At the DFT (PBEsol) level, PtAl7 in Fm-3m shows a resistivity ρ at 300 K of 10.7 μΩ·cm.
According to DFT (r2SCAN), ordered W0.5Mo2.5Al in P-4m2 has a resistivity ρ at 300 K of 22.9 μΩ·cm.
According to DFT (PBEsol), CaPtP in P-6m2 has a resistivity ρ at 300 K of 22.6 μΩ·cm.
At the DFT (PBEsol) level, TaNi2P2 in P-3m1 shows a resistivity ρ at 300 K of 22.2 μΩ·cm.
According to DFT (r2SCAN), Mo2Ru3Ag2Rh in Amm2 has a resistivity ρ at 300 K of 30.0 μΩ·cm.
According to DFT (r2SCAN), LaTiAu2Ga in I-4m2 has a resistivity ρ at 300 K of 108.1 μΩ·cm.
According to DFT (PBEsol), Ti2VSn in P4/mmm has a resistivity ρ at 300 K of 47.8 μΩ·cm.
At the DFT (r2SCAN) level, TaTiCN in R3m shows a resistivity ρ at 300 K of 17.8 μΩ·cm.
At the DFT (r2SCAN) level, TaTi2W3 in Amm2 shows a resistivity ρ at 300 K of 28.5 μΩ·cm.
At the DFT (PBEsol) level, ordered PdGe0.5Si0.5 in Pmc21 shows a resistivity ρ at 300 K of 14.4 μΩ·cm.
At the DFT (PBEsol) level, BaPtZn in P63/mmc shows a resistivity ρ at 300 K of 17.5 μΩ·cm.
At the DFT (PBEsol) level, Ti2Ru in I4/mmm shows a resistivity ρ at 300 K of 18.6 μΩ·cm.
According to DFT (r2SCAN), TiNbP2 in P-3m1 (on the lattice of TiWP2) has a resistivity ρ at 300 K of 26.1 μΩ·cm.
According to DFT (r2SCAN), Zr3Nb3C4 in C2 has a resistivity ρ at 300 K of 98.2 μΩ·cm.
According to DFT (PBEsol), Zr4AuIn3 in P4/mmm has a resistivity ρ at 300 K of 23.8 μΩ·cm.
Measurements on Ag (Fm-3m) find a resistivity of 1.62 μΩ cm (300 K, conductivity). According to DFT (PBEsol), fcc Ag has a resistivity ρ at 300 K of 1.6 μΩ·cm.